Simulation summary

r2SCAN predicts that the neutral phosphorus self-interstitial in BaRu₂AsP (space group I4mm, no. 107) (25-atom host supercell) has a largest shift of a host atom of 1.744 Å.
r2SCAN predicts that a neutral F interstitial in Li2MoOF5 (space group Cm) (27-atom cell) has a largest shift of a host atom of 1.443 Å.
r2SCAN gives a neutral tin antisite on the gallium site in Zr₄GaSnC₂ (space group P-6m2, no. 187) (32-atom host supercell) a largest shift of a host atom of 0.042 Å.
r2SCAN gives the neutral germanium self-interstitial in Sn₇Ge₄Si (space group P3m1, no. 156) (36-atom host supercell) a largest shift of a host atom of 2.241 Å.
r2SCAN gives a neutral vacant tin site (9-fold site) in SrPdSn₃ (space group I4mm, no. 107) (25-atom host supercell) a largest shift of a host atom of 0.174 Å.
r2SCAN gives the neutral tellurium self-interstitial in Ca₆LaTe₈ (space group I4/mmm, no. 139) (30-atom host supercell) a largest shift of a host atom of 0.137 Å.
r2SCAN predicts that the neutral tellurium self-interstitial in Ag₂Te₃Mo₃O₁₆ (space group C2, no. 5) (24-atom host supercell) (remark: doubtful: the result may have an error that comes from the set-up or the analysis) has a largest shift of a host atom of 2.897 Å.
r2SCAN gives neutral hydrogen at an interstitial site in Y₃Ir₂In₄ (space group P-6, no. 174) (27-atom host supercell) a largest shift of a host atom of 0.094 Å.
r2SCAN predicts that neutral lithium at an interstitial site in cesium strontium fluoride (space group R-3c, no. 167) (30-atom host supercell) has a largest shift of a host atom of 1.171 Å.
r2SCAN predicts that the neutral aluminum self-interstitial in Zr₆AlTe₂ (space group P31m, no. 157) (27-atom host supercell) has a largest shift of a host atom of 1.234 Å.
r2SCAN gives neutral fluorine at an interstitial site in double perovskite Ca₂OsInO₆ (40-atom host supercell) (remark: not the ground state) a largest shift of a host atom of 0.653 Å.
HSE06 predicts that a neutral H interstitial in BaLa2RuO6 (space group R-3) (40-atom cell) has a largest shift of a host atom of 0.499 Å.